DFT results

| compound | symmetry | method | density of states at the Fermi energy [per eV per atom] |
|---|---|---|---|
| SnAlCa | P6_3/mmc | DFT-r2SCAN | 0.11 |
| Rh5PtTe8 | F-43m | DFT-r2SCAN | 0.50 |
| Sn2Au2PdSb2 | C2/m | DFT-r2SCAN | 0.43 |
| Sn2AlZnAs4 | I-42m | r2SCAN+rVV10 | 0.30 |
| TaNi9Ga2 | P4/mmm | DFT-r2SCAN | 0.48 |
| Mo5N6 | P6_3/mcm | DFT-r2SCAN | 0.083 |
| ThAs2 | Pnma | DFT-r2SCAN | 0.055 |
| TaIr3Ga2 | P4/mmm | DFT-r2SCAN | 0.27 |
| Al3NbTi3 | P6_3/m | DFT-r2SCAN | 0.43 |
| B2 LuMg | Pm-3m | DFT-r2SCAN | 1.00 |
| omega-Fe | P6/mmm | DFT-r2SCAN | 0.66 |
| AuTeSe4 | C2/m | r2SCAN+rVV10 | 0.41 |
| Nb3N | Pnma | DFT-r2SCAN | 0.30 |
| Sn3LaBa | Cmcm | DFT-r2SCAN | 0.46 |
| Ti2CuH2 | I4/mmm | DFT-r2SCAN | 0.48 |
| Rh3Ca2P3 | Immm | DFT-r2SCAN | 0.31 |
| Ca3Rh2Ge4 | C2/m | DFT-r2SCAN | 0.51 |
| Sn2Al3MnLa3 | P-62m | DFT-r2SCAN | 0.46 |
| RhRu3 | Pmmn | DFT-r2SCAN | 0.88 |
| Heusler Co2FeSn | Fm-3m | DFT-r2SCAN | 0.14 |
| Ga2RhTa | P4/mmm | DFT-r2SCAN | 0.32 |
| NiMg2 | I4/mcm | DFT-r2SCAN | 0.32 |
| Al2NbTa2 | P4/mbm | DFT-r2SCAN | 0.31 |
| Ga2RuLa3 | Pnma | DFT-r2SCAN | 0.99 |